First-principles data

La2Pt4In3 [#64]; DFT (r2SCAN); plasma frequency ωp 3.04 eV; root-mean-square Fermi velocity 3.91 ×10⁵ m/s; ρ0λ product 22.2 ×10⁻¹⁶ Ω m²; smallest intraband plasma frequency 2.84 eV; maximum plasma frequency 3.20 eV; product of resistivity and electron mean free path along the most favourable axis 19.3 ×10⁻¹⁶ Ω m²